First-principles data

- a free-standing (111) film of 5 cation layers cut from cubic P-43m HfO2, with 2 × (O replaced by 2 F) on each face per 44 Å² cell: PBEsol on r2SCAN+rVV10 geometries (remark: not checked against measurements; the film left that phase as it relaxed, and what it became depends on the search; the bare film was held to its symmetry) formation energy of the F-substituted slab from the clean slab and HF with loss of H2O, per O replaced by 2 F (negative if favourable) -2.150 eV